| Crystal | Theory | Specific resistance [fΩ m²] |
|---|---|---|
| a (10-13) grain boundary in Ru with C in hole 1 | LDA (SIESTA, unrelaxed, basis: double-ζ polarised, mesh ang: 28, transmission mesh ang: 130) | 0.3476 |
| Cu Σ7(111) twist GB | LDA (CP2K, on a learned potential's structure) | 0.1006 |